DFT results

Na2Mg2NiGa4Al18Ti2O41 (space group C2/m) by r2SCAN => bulk modulus 165 GPa
orthorhombic BaCaHfO4 (space group No. 63) by HSE06 => theoretical Eg 5.2 eV
elpasolite K2NaCrF6 by r²SCAN+U => E_f -3.2 eV atom⁻¹
triclinic IrS2 (space group No. 2) by r2SCAN => theoretical lowest direct bandgap 0.65 eV; vs lab value: IrS2 (orthorhombic, Pnma): optical gap = 0.9 eV (polycrystal, p-type)
monoclinic Sr6CuFe2WO14 (space group No. 5) by r²SCAN+U => first-stage gravimetric O2 release capacity 0.7 %
orthorhombic WRe2Rh3 (space group No. 51) by r2SCAN => net spin moment 0.0 Bohr magnetons per atom
orthorhombic GdBO3 (space group No. 62) by r2SCAN => E_f -3.3 eV atom⁻¹
tetragonal Mg2Sc2Ti5O2N7 (space group No. 139) by a learned potential, on a structure that the potential relaxed and DFT didn't => volume after relaxation with a machine-learning interatomic potential instead of DFT 9.80 Å^3/atom, formation energy from a machine-learning potential on its own relaxed structure without DFT relaxation -2.123 eV atom⁻¹, ML-potential decomposition energy (negative if stable, structure relaxed by the potential and not by DFT) 41 meV atom⁻¹